DFT results

With r²SCAN+rVV10, we obtain for B$_{0.1}$C$_{0.64}$H$_{0.26}$ glass (2.076 g/cm3) (remark: a learned potential made the glass) a pressure of 5.3 GPa.